DFT results

| crystal | case | theory | remark | FS energy referenced to the separated reactants, neutral site and gas-phase H2 [eV] |
|---|---|---|---|---|
| O vacancy near the interface of a-Al2O3 on ML MoS2 | 3.7 Å into the amorphous Al2O3 from interface 1, total charge 0, reaction: the O vacancy + H2 → 2 H on its cations | r2SCAN+rVV10 | one path at one site in one model; an end point may not be fully relaxed; may include a change elsewhere in the stack; not checked against measurements | -0.46 |